Computed values

Within r2SCAN, against HSE06's band edges, a vacancy on the O sublattice in M-type TaLuO₄ is found to have an O vacancy donor level below the CBM of 1.88 eV, an energy separation between the deepest defect level and the nearest band edge of 2.22 eV and an acceptor CTL w.r.t. VBM of 5.07 eV.